Simulation summary

| Compound | Case | Theory | Remark | net charge on N from ground-state IAO population analysis [e] |
|---|---|---|---|---|
| Si3N4 on Si(001) | N atom (bonded to 1 H at 1.01 Å and 2 Si at 1.72 to 1.74 Å; bonded to the added H; 4.5 Å into the amorphous Si3N4 from the interface) at interstitial H (charge +1; 4.2 Å into the amorphous Si3N4 from the interface) in a stack | HSE06 | one small model of the interface | -1.03 |
| (001)Si/Si4O5N2 structure | N atom (bonded to 3 Si at 1.74 to 1.75 Å; 2.8 Å from the defect's centre; 1.4 Å into the amorphous Si4O5N2 from the interface) at a Si dangling bond (backed by three Si, a centre of the Pb family) with N in place of the Si (charge 0; 0.8 Å into the Si from the interface) in a stack | HSE06 | one small model of the interface | -1.13 |
| Al0.25Ga0.75N with Si3N4 films on its polar faces | N atom (bonded to 2 Si at 1.73 to 1.76 Å and 1 Al at 1.95 Å; 0.0 Å from the defect's centre; 1.1 Å into the amorphous Si3N4 from the interface at the metal face (0001) of Al0.25Ga0.75N) at an N dangling bond (backed by two Si and one Al) (charge 0; spin moment 1 μB; 1.1 Å into the amorphous Si3N4 from the interface at the metal face (0001) of Al0.25Ga0.75N) in a stack | HSE06 | one small model of the interface; the carrier is trapped on other atoms nearby | -1.04 |